{"formula": "Rh5CrTi6", "sg": "Cmmm", "xc": "r²SCAN", "avg. Bader charge (Ti) [e]": 1.38, "avg. Bader charge (Cr) [e]": -0.54, "avg. Bader charge (Rh) [e]": -1.55}
{"formula": "C15 HfW2", "sg": "Fd-3m", "xc": "r²SCAN", "avg. Bader charge (Hf) [e]": 1.54, "avg. Bader charge (W) [e]": -0.77}
{"formula": "Ga2PdV", "sg": "P4/mmm", "xc": "r²SCAN", "avg. Bader charge (V) [e]": 0.65, "avg. Bader charge (Pd) [e]": -0.52, "avg. Bader charge (Ga) [e]": -0.07}
{"formula": "AgPd5", "sg": "Pmmn", "xc": "r²SCAN", "avg. Bader charge (Pd) [e]": -0.03, "avg. Bader charge (Ag) [e]": 0.15}